{"formula": "CsLuTeSe", "sg": "R3m", "xc": "r2SCAN meta-GGA", "remark": "without LO-TO splitting", "highest Γ-point phonon frequency [cm^-1]": 159}
{"formula": "RbKPb2Sb2", "sg": "P4mm", "xc": "r2SCAN meta-GGA", "enthalpy of formation [eV atom⁻¹]": -0.37}
{"formula": "HfZrZnIn", "sg": "P4mm", "xc": "HSE06 hybrid DFT", "average DOS within approximately ±0.2 eV of the Fermi level [states/eV per atom]": 0.745, "⟨vF⟩ [10⁵ m/s]": 3.384}
{"formula": "BaGa4", "sg": "I4/mmm", "xc": "GGA-PBEsol", "enthalpy of formation [eV atom⁻¹]": -0.49}
{"formula": "orthorhombic CuGeO3", "sg": "Pmma", "case": "-1.5% uniaxial deformation along [010], cell otherwise fixed", "xc": "rVV10", "remark": "not the ground state", "net magnetization [μ_B/atom]": 0.20}
{"formula": "Sr2AgCd", "sg": "Amm2", "xc": "HSE06 hybrid DFT", "lowest ω_opt(Γ) (< 0 if imaginary) [cm^-1]": 68.47}
{"formula": "In2Ga5P7", "sg": "R3m", "xc": "TM", "theoretical minimum direct band gap [eV]": 1.175}
{"formula": "Ga3BP4", "sg": "P-4m2", "case": "+2.25% (001) biaxial strain", "xc": "HSE06 hybrid DFT", "theoretical minimum direct band gap [eV]": 1.377, "ΔE vs. the undeformed cell [meV/atom]": 9.941, "mean in-plane normal stress in the tension-positive convention [GPa]": 3.825}
{"formula": "TaF4", "sg": "I4/mmm", "case": "-1% biaxial strain in the (001) plane", "xc": "r²SCAN+D3(BJ)", "remark": "without LO-TO splitting", "highest Γ-point phonon frequency [cm^-1]": 623}
{"formula": "IrAsTe", "sg": "Pmn2_1", "case": "-2% (100) biaxial strain", "xc": "rSCAN", "ΔE vs. the undeformed cell [meV/atom]": 15.49, "mean in-plane normal stress in the tension-positive convention [GPa]": -6.156}
{"formula": "Rb2PdF6", "sg": "P-3m1", "xc": "vdW-DF2", "G_Hill [GPa]": 12.71, "Young's modulus (Voigt–Reuss–Hill average) [GPa]": 33.40, "elastic modulus C11 [GPa]": 58.10, "elastic modulus C12 [GPa]": 22.99, "elastic modulus C13 [GPa]": 17.76}
{"formula": "MgTe", "sg": "R-3m", "case": "+1% (0001) biaxial strain", "xc": "r²SCAN+D4", "ΔE vs. the undeformed cell [meV/atom]": 1.688, "mean in-plane normal stress in the tension-positive convention [GPa]": 0.803}